Simulation summary

| crystal | case | theory | remark | result |
|---|---|---|---|---|
| amorphous In-Zn oxide (In:Zn = 1:2) | Zn atom (bonded to 4 O; 3.78 Å from the defect) at an O vacancy holding two H (charge 0; as two H on metals; the missing O was bonded to 1 In and 3 Zn; nearest metals Zn at 1.9 Å, Zn at 2.0 Å, In at 2.1 Å, Zn at 2.7 Å and Zn at 2.9 Å) | r²SCAN | such values missed their lab check; a learned potential made the glass | quadrupole coupling C_Q of ⁶⁷Zn 21.7 MHz; field-gradient asymmetry η 0.49 |
| amorphous oxide of Ga and Zn in the atomic ratio 1:5 | Zn atom (bonded to 3 O; to 4 O without the defect; 3.14 Å from the defect) at an O vacancy holding one H (charge -1; as H on metal; the missing O was bonded to 1 Ga and 2 Zn; nearest metals Ga at 1.5 Å, Zn at 1.5 Å, Zn at 1.9 Å, Zn at 3.1 Å and Zn at 3.2 Å) | LAK on r2SCAN geometries | such values missed their lab check; a learned potential made the glass; it may ionize in a larger cell; metals trap two of the electrons, and in HSE06 such forms are almost never as stable as charge +1 | quadrupole coupling C_Q of ⁶⁷Zn 48.1 MHz |
| amorphous phase of In-Ga-Zn-O with 1:3:6 cation stoichiometry | Zn atom (bonded to 4 O; 3.02 Å from the defect) at interstitial H (charge +1; as a hydroxyl; nearest metals Zn at 2.5 Å, Ga at 2.7 Å, In at 2.8 Å, Zn at 3.0 Å and Zn at 3.1 Å) | r²SCAN | such values missed their lab check; a learned potential made the glass; the sign means little, as η is near 1 | quadrupole coupling C_Q of ⁶⁷Zn -14.6 MHz; field-gradient asymmetry η 0.94 |
| amorphous In-Zn oxide (In:Zn = 1:3) | Zn atom (with a share of the trapped electrons; neighbours O at 1.97, 2.19 and 2.20 Å; nearest metal Zn at 2.45 Å; 2.84 Å from the defect) at interstitial H (charge -1; as a hydroxyl; nearest metals Zn at 2.5 Å, Zn at 2.6 Å, Zn at 2.7 Å, Zn at 2.7 Å and Zn at 2.8 Å) | r²SCAN | such values missed their lab check; a learned potential made the glass; it may ionize in a larger cell; metals trap two of the electrons, and in HSE06 such forms are almost never as stable as charge +1; includes a lasting rearrangement of the glass | quadrupole coupling C_Q of ⁶⁷Zn -29.9 MHz; field-gradient asymmetry η 0.42 |
| amorphous oxide of Ga and Zn in the atomic ratio 1:1 | Zn atom (with a share of the trapped electrons; neighbours O at 1.95, 1.96 and 2.50 Å; nearest metal Ga at 2.34 Å; 2.27 Å from the defect) at interstitial H (charge -1; as a hydroxyl; nearest metals Zn at 2.2 Å, Zn at 2.3 Å, Zn at 2.4 Å, Zn at 2.5 Å and Zn at 2.8 Å) | LAK on r2SCAN geometries | such values missed their lab check; a learned potential made the glass; metals trap two of the electrons; includes a lasting rearrangement of the glass | quadrupole coupling C_Q of ⁶⁷Zn 44.1 MHz; field-gradient asymmetry η 0.48 |
| amorphous In-Ga-Zn oxide (In:Ga:Zn = 5:1:3) | Zn atom (bonded to 4 O; 2.97 Å from the defect) at an O vacancy (charge 0; the missing O was bonded to 3 In and 1 Zn; nearest metals Zn at 1.7 Å, In at 2.0 Å, In at 2.2 Å, In at 2.8 Å and Zn at 3.0 Å) | LAK on r2SCAN geometries | such values missed their lab check; a learned potential made the glass; it may ionize in a larger cell | quadrupole coupling C_Q of ⁶⁷Zn -27.8 MHz |
| amorphous phase of In-Ga-Zn-O with 2:1:3 cation stoichiometry | Zn atom (bonded to 4 O at 1.93 to 2.03 Å), defect-free, quenched sample 5 | LAK on r2SCAN geometries | such values missed their lab check; a learned potential made the glass | quadrupole coupling C_Q of ⁶⁷Zn 15.4 MHz |
| amorphous oxide of Ga and Zn in the atomic ratio 2:1 | Zn atom (bonded to 3 O; to 4 O without the defect; 1.75 Å from the defect) at an O vacancy (charge 0; the missing O was bonded to 2 Ga and 1 Zn; nearest metals Ga at 1.6 Å, Zn at 1.8 Å, Ga at 2.3 Å, Ga at 2.5 Å and Zn at 3.4 Å) | LAK on r2SCAN geometries | such values missed their lab check; a learned potential made the glass | quadrupole coupling C_Q of ⁶⁷Zn 11.3 MHz |
| amorphous oxide of In and Zn in the atomic ratio 1:5 | Zn atom (bonded to 4 O; 2.74 Å from the defect) at interstitial H (charge -1; as a hydroxyl; nearest metals Zn at 2.4 Å, Zn at 2.4 Å, In at 2.6 Å, Zn at 2.7 Å and In at 2.9 Å) | r²SCAN | such values missed their lab check; a learned potential made the glass; it may ionize in a larger cell; metals trap two of the electrons, and in HSE06 such forms are almost never as stable as charge +1 | quadrupole coupling C_Q of ⁶⁷Zn 18.4 MHz; field-gradient asymmetry η 0.32 |
| amorphous oxide of In and Zn in the atomic ratio 1:1 | Zn atom (bonded to 4 O at 1.93 to 2.05 Å), defect-free, quenched sample 5 | r2SCAN with semicore states | such values missed their lab check; a learned potential made the glass | quadrupole coupling C_Q of ⁶⁷Zn 16.9 MHz |
| amorphous phase of In-Ga-Zn-O with 1:1:2 cation stoichiometry | Zn atom (bonded to 5 O and 1 H; to 4 O without the defect; 1.91 Å from the defect) at interstitial H (charge -1; as H on metal; nearest metals Zn at 1.6 Å, Zn at 1.9 Å, Ga at 2.5 Å, Zn at 2.6 Å and Ga at 3.0 Å) | r²SCAN | such values missed their lab check; a learned potential made the glass; usually not the lowest form at this charge; the sign means little, as η is near 1 | quadrupole coupling C_Q of ⁶⁷Zn 10.2 MHz; field-gradient asymmetry η 0.91 |
| amorphous Ga-Zn oxide (Ga:Zn = 1:2) | Zn atom (bonded to 4 O at 1.91 to 2.10 Å), defect-free, quenched sample 6 | r2SCAN with semicore states | such values missed their lab check; a learned potential made the glass | quadrupole coupling C_Q of ⁶⁷Zn 19.4 MHz |